First-principles data

compound & symmetry & functional & remark & result \\
\hline
monoclinic WSnGe$_{2}$O$_{8}$ & P2/m & DFT (PBEsol) & - & density 7.456 g/cm³; mean distance to the nearest neighbour 1.919 Å; lattice constant a 4.670 Å; lattice constant b 2.970 Å; lattice constant c 9.248 Å; β of the conventional cell 90.48 ° \\
Si3As4 & Fd-3m & DFT (PBE) & doubtful & density of states within about 0.4 eV of the Fermi level 0.404 states/eV per atom \\